With optB88-vdW//r2SCAN+rVV10, we obtain for the reaction [C6H6N]* + GaMe3 → Me* + [C6H6N]GaMe2 (GaMe3 = trimethylgallium) at a full inhibitor layer of aniline (bound by aniline + OH* → C6H6N* + H2O; 4.5 per nm²) on amorphous Al2O3 with 7.2 OH per nm² (1.11 nm² cell) (remark: not checked against measurements; from a constrained structure, not a true saddle; one patch of a glass that a learned potential made; the slab has a lower form) a transition-state energy (relative to the separated reactants) of 1.90 eV and an activation barrier (from the adsorbed state) of 2.41 eV.
Calculations on the reaction [C2H5O]* + MoF6 → F* + [C2H5O]MoF5 at a full inhibitor layer of ethanol (bound by EtOH + OH* → C2H5O* + H2O; 3.4 per nm²), less one molecule per cell, on a-SiO2 with a surface OH coverage of 4.1 per nm² (simulation cell cross-section 1.45 nm²) with rev-vdW-DF2//r2SCAN+rVV10 (remark: not checked against measurements; one patch of a glass that a learned potential made; the slab has a lower form) yield a transition-state energy (relative to the separated reactants) of 0.98 eV, an activation barrier (from the adsorbed state) of 1.25 eV, a reaction energy (from the separated reactants to the adsorbed products) of -0.88 eV and a reaction energy (from the separated reactants to the separated products) of -0.51 eV.
Calculations on the reaction Ru(tmm)(CO)3 → C7H5O3Ru* + H* (by C-H scission; Ru(tmm)(CO)3 = tricarbonyl(trimethylenemethane)ruthenium) at a full inhibitor layer of butanethiol (bound by BuSH → C4H9S* + ½ H2; 5.4 per nm²), less one molecule per cell, on bare platinum(111) (simulation cell cross-section 1.67 nm²) with r2SCAN+rVV10 (remark: not checked against measurements; an unconfirmed saddle) yield a transition-state energy (relative to the separated reactants) of 0.73 eV, an activation barrier (from the adsorbed state) of 1.30 eV and a shift of the transition-state energy by the inhibitor (inhibited less uninhibited surface, each at its best site) of 3.76 eV.
Calculations on the reaction N-H* + Ru(EtCp)(dmpd) → N-Ru(EtCp)* + Hdmpd (Ru(EtCp)(dmpd) = (2,4-dimethylpentadienyl)(ethylcyclopentadienyl)ruthenium) at a full inhibitor layer of acetic acid (bound by AcOH + NH2* → C2H3O2* + NH3; 4.3 per nm²), less one molecule per cell, on non-crystalline Si3N4 with 4.3 surface NH2 and 4.3 surface NH per square nanometer (simulation cell cross-section 1.16 nm²) with rev-vdW-DF2//r2SCAN+rVV10 (remark: not checked against measurements; from a constrained structure, not a true saddle; its edge-sharing tetrahedra may be unusually reactive; one patch of a glass that a learned potential made; the slab has a lower form) yield a transition-state energy (relative to the separated reactants) of 2.31 eV, an activation barrier (from the adsorbed state) of 3.22 eV and a shift of the transition-state energy by the inhibitor (inhibited less uninhibited surface, each at its best site) of 1.90 eV.